Computed values

tetragonal GaAlSb2 (#115), Ag_Ga, ordered alloy, elemental reference states for all atomic chemical potentials by hybrid DFT (HSE06) (remark: not checked against measurements) -> formation energy (EF = Eg/2) 1.64 eV, most stable charge state with the Fermi level at midgap -2 e, formation energy (charge 0, Fermi level at VBM) 2.00 eV, formation energy (charge -1, Fermi level at VBM) 2.20 eV, formation energy (charge -2, Fermi level at VBM) 2.73 eV
gas-phase reaction Rh(CH2CHCH2)(CO)2 + PH3 → Rh(PH2)(CO)2 + CH3CHCH2 by ωB97M-V//ωB97X-D3(BJ) (remark: this method missed its lab check on transition metals' reaction enthalpies) -> enthalpy change of the reaction at 298 K 74.4 kJ mol⁻¹, ΔrG(100 °C, 1 bar) 58.4 kJ mol⁻¹, ΔrG(200 °C, 1 bar) 54.0 kJ mol⁻¹, ΔrG(300 °C, 1 bar) 49.6 kJ mol⁻¹, ΔrG(400 °C, 1 bar) 45.3 kJ mol⁻¹
clean (110) surface of In0.5Ga0.5As, N atom (bonded to 2 C, and to Ga of the surface) of intact adsorbed pyridine, at a coverage of 0.69/nm² by PBEsol ΔSCF on r2SCAN+rVV10 geometries (remark: its lab check passed, but had no case like this; the alloy is an ordered stand-in; less sure, as electrons probably drifted into a level that the hole pulls down) -> N 1s binding energy (referenced to the vacuum level of the adsorbate-free surface, calibrated to one measured line) 404.73 eV
monoclinic HfO2 (#14), nearest-neighbor La_Hf–C_O pair, 3-fold Hf-coordinated O site, mean distance 2.08 Å, total magnetic moment 1 μB for q = +2 and 2 μB for q = +1, metastable configuration for q = +2 by DFT (r2SCAN) (remark: it has rearranged away from the named sites; one charge is never the lowest (negative U); from an extrapolated curve; such barriers missed their lab check, and real ones can be far lower) -> classical electron trapping barrier from configuration-coordinate potential energy curves, defect charge +2 before capture 0.45 eV
cubic BAs (#216), interstitial silicon (Si_i) diffusion, path: the lowest for long-range travel, charge 0 by hybrid DFT (HSE06) (remark: a rival form or path lies close; not checked against measurements) -> lowest principal value of the migration dipole tensor, P_saddle − ⟨P_ground⟩ with the ground state averaged over its orientations (positive when it dilates the lattice) -12.2 eV, middle eigenvalue of ΔP = P_saddle − ⟨P_ground state⟩, with ⟨ ⟩ the average over orientations (positive for lattice expansion) -7.4 eV, largest eigenvalue of ΔPij = Pij(saddle) − ⟨Pij(ground state)⟩ averaged over orientations (positive for lattice expansion) 14.4 eV
transition state 1 of aqueous acid hydrolysis by H3O⁺ cleaving the In-As bond of InCl2(H2O)-AsH2, modelling InAs, 3 further explicit waters, etchant at 1 mol/L, hydrolysis; at this point: 2 H transfers by B3LYP-D4/C-PCM -> In–As(leaving group) distance 2.588 Å, unsigned wavenumber of the imaginary mode 974 cm^-1
the transition state for diffusion of O into the Si/Ti-terminated TiSi(210) surface, axes b < c < a, the most weakly bound atom of an adsorbed layer of 5.1 O atoms/nm² (5 per cell), with the others left on the surface, between its most stable site on the surface and that up to 2.15 Å deep by rev-vdW-DF2 (remark: the saddle leads to a state with a displaced host atom) -> O vib. freq. (fixed host, lower of 2 modes ⊥ to path) 475 cm^-1, ν⊥(O) (higher of two modes perpendicular to the path, fixed host) 512 cm^-1
the gas-phase dissociative ionization e⁻ + MgCp(vinyl) → MgCp⁺ + C2H3 + 2 e⁻ by r2SCAN-D4//ωB97X-D3(BJ) (remark: not checked against measurements) -> thermochemical onset at 0 K 9.42 eV
monoclinic Ga2O3, nearest-neighbor Ga_i–Zn_Ga pair, charge +2, on the Ga site with 4 O at 1.84 to 1.87 Å, atom: Zn with 4 O at 1.85 to 2.00 Å and 1 Ga at 2.45 Å, part of the defect by HSE06 ΔSCF on r2SCAN geometries (remark: such values missed their lab check, which had only other elements) -> Zn 2p BE shift referenced to the zinc-on-gallium defect with charge -1 2.38 eV
clean (110) surface of InP, reaction Sb(CH3)3(g) → Sb(CH3)2* + CH3* (dissociative adsorption; Sb(CH3)2 goes to the P atom and CH3 to the In atom) at two top atoms that face each other across a trough (bare In and bare P), slab area 1.47 nm² per cell by r2SCAN+rVV10 -> zero-point vibrational energy (ZPVE) correction to the barrier from the adsorbed state -0.05 eV, zero-point correction to ETS − E(separated reactants) -0.04 eV, zero-point energy correction to the adsorption energy before reaction 0.01 eV, ZPE correction to the reaction energy, separated reactants to product -0.02 eV
silicon-rich hydrogenated amorphous silicon nitride (SiN:H) with 13% H (modelled as Si52N56H16), reaction Si-N + HCl → Si-Cl + H-N of one molecule with one Si-N bond, at one 1.78 Å bond picked for a low transition state, with the attacked Si bonded to 3 N and 1 Si, and the leaving N to 3 Si at angles of 103° and 113° to the bond by r2SCAN+rVV10 (remark: not checked against measurements; the glass is a bond-switching model) -> ΔE(free molecule + empty glass → pre-reaction complex) -0.43 eV
amorphous In-Zn-O with In:Zn = 1:2, O atom (bonded to 4 Zn; 2.91 Å from the defect) at an O vacancy holding two H (charge 0; as two H on metals; the missing O was bonded to 1 In and 3 Zn; nearest metals Zn at 1.8 Å, In at 1.8 Å, Zn at 2.2 Å, Zn at 2.7 Å and In at 3.2 Å) by LAK on r2SCAN geometries (remark: such values missed their lab check; a learned potential made the glass) -> electric quadrupole coupling constant C_Q of the O-17 nucleus 1.49 MHz
H3PO4-promoted aqueous-phase hydrolysis of the Si-O linkage in the Si(OSiH3)2Cl-OSiH3 cluster representing SiO2, explicit solvation by 3 further H2O, 1 mol dm⁻³ etchant, by an associative mechanism by r2SCAN-D4/SMD//B3LYP-D4 (remark: this method missed its lab check; the change with temperature is unreliable; a structure keeps a stray imaginary mode) -> log10 of the reaction rate per bond in 1/s from the Eyring equation at 80 °C with 1 M etchant 2.4, log10 of the reaction rate per bond in 1/s from the Eyring equation at 160 °C with 1 M etchant 2.3
a shorted capacitor of wurtzite Zn0.67Mg0.33O (0001) between Mo(110) electrodes, 8 cation planes thick, ordered alloy with zigzag chains of the rarer cation, bcc Mo strained to fit the film, single domain by PBEsol with a finer k-mesh on r2SCAN+rVV10 geometries (remark: the same calculation in r2SCAN+rVV10 missed its lab check; the electrode is strained by up to 5.3%; an interface reacted; carriers spilled into the film in r2SCAN+rVV10, so barriers and fields reflect a pinned band edge, not the interface; includes any change in the interface's bonding) -> change in electron barrier height on polarisation reversal (pointing away from the electrode minus towards it) -0.53 eV
amorphous Ta2O5 with a surface OH density of 4.7 nm⁻², etch step *Ta + *OH + HBr(g) → *Ta-Br + H2O(g) (HBr turning OH into H2O), r(Ta–O) 1.86, 1.90, 1.93, 1.97, 2.16 and 2.17 Å in the initial state, 1.27 nm² cell by r2SCAN+rVV10 (remark: not checked against measurements; a better way to the gas may need less; one patch of a glass that a learned potential made; the surface is metastable, as it has a lower form) -> E_des of the gaseous product 0.27 eV
CHCHCHCHC(ads) → CHCCHCHC(ads) + H(ads) on Al/Cu-terminated η2-CuAl(001) in the b < c < a axis setting by harmonic transition-state theory on RPBE//rev-vdW-DF2 -> log10 of the forward rate constant in s⁻¹ at 200 °C -1.8, log10 of the forward rate constant in s⁻¹ at 300 °C 0.8, log10 of the forward rate constant in s⁻¹ at 400 °C 2.6, lg(k_rev/s⁻¹) at 300 °C, site-normalised, unit coverages 4.2
SiH2Cl adsorbed on Ni-terminated δ-Ni2Si(100) (axes b < a < c) precovered with 22.9 Ni per nm², cell cross-section 1.05 nm^2 by RPBE//rev-vdW-DF2 (remark: the same calculation in rev-vdW-DF2 missed its lab check on clean surfaces) -> formation energy E_f with respect to gaseous SiH4, HCl and H2 -2.38 eV, ΔE_ads relative to the clean surface (positive = weaker adsorption) -0.44 eV
reaction SiH4* + Cl* → SiH3* + HCl* on Ni/Si-terminated NiSi(111) precovered with 6.9 Cl per nm², cell cross-section 1.16 nm^2 by harmonic transition-state theory on rev-vdW-DF2 (remark: this method missed its lab check on clean surfaces' barriers; the surface itself rearranges; DFT didn't follow the whole path) -> lg(k_rev/s⁻¹) at 300 °C, site-normalised, unit coverages 1.4
hydroxyl-terminated wurtzite ZnO(0001) with bridging OH at a surface density of 5.6 nm⁻², S atom (in SH; bonded to H, and to Zn of the surface) of the adsorbed product of the step OH* + H2S → SH* + H2O, at a coverage of 0.92/nm² by PBEsol ΔSCF on r2SCAN+rVV10 geometries (remark: its lab check passed, but had no case like this; the slab has an unscreened polarization field; the slab's own field lowers the top's lines by roughly 0.2 eV against the substrate's; the product may have lower forms) -> S 2p3/2 binding energy (referenced to the vacuum level of the adsorbate-free surface, calibrated to one measured line) 164.95 eV
INT2 on the aqueous-phase pathway for Si–N bond breaking by H3PO4 in the Si(NH2)2(OH)-NHSiH3 cluster model of silicon nitride, 3 further explicit waters, etchant at 1 mol/L, associative path; at this point: adduct by ωB97M-V/SMD//B3LYP-D4 -> Wiberg bond index of the Si–N bond to the leaving group 0.79, net atomic charge of the leaving N from IAO population analysis -1.18 e
α-cristobalite SiO2(101) surface with 4.9 single silanol groups per nm², band of the Ru-N stretch of NH2 bonded to N and Ru (mixed with the skeletal bend at NH bonded to N and Ru; one mode per cell) at the reacting site after the step O-Ru(EtCp)* + N2H4 → O-Ru(NHNH2)* + EtCpH (earlier: Ru(EtCp)(dmpd) binds at O-H and loses dmpd as Hdmpd; dmpd = 2,4-dimethylpentadienyl), supercell cross-section 1.6 nm² by r2SCAN+rVV10 (remark: the product may have lower forms) -> mean bond length ⟨r⟩ of the stretching bonds 2.070 Å, k∥ (Cartesian, interatomic, along the bond) 8.4 eV/Å²
bare anatase TiO2(101), reaction Ti* + 2 Ga(CH3)3(g) → [2 Ga in Ti's place, with 2 CH3 adsorbed]* + Ti(CH3)4(g) at a top Ti atom (originally bonded to 5 O), 1.55 nm^2 surface supercell by HSE06-D3(BJ)//r2SCAN+rVV10 (remark: not checked against measurements; a state may be metastable) -> ΔE_rxn of the conversion 2.08 eV
β-phase Si3N4 (0001) surface with areal densities of 6.0 NH2/nm² and 6.0 NH/nm², band of the rock of NH2 bonded to Si (mixed with the antisymmetric Si-N stretch of NH bonded to two Si; 4 modes per cell) at the reacting site before the step N-H* + HfCl4 → N-HfCl3* + HCl, supercell cross-section 1.5 nm² by rev-vdW-DF2 (remark: such values missed their lab check in r2SCAN+rVV10; less sure, as it couples to atoms that were held) -> intensity-weighted ⟨ν̃_harm⟩ 876 cm^-1
tetragonal IrO2 (#136), Mo in solid solution, Δμi ≤ 0 and vacancy E_f ≥ 0 as the only bounds on the rich limits, no limits from other compounds by RPBE on r2SCAN geometries (remark: the same calculation in r2SCAN missed its lab check; this route is in doubt) -> equilibrium Ea for Ir-vacancy-assisted diffusion from the ground-state site, Ir-rich 5.50 eV, equilibrium activation energy Q for diffusion via Ir vacancies in the O-rich limit, measured from its lowest-energy site 3.68 eV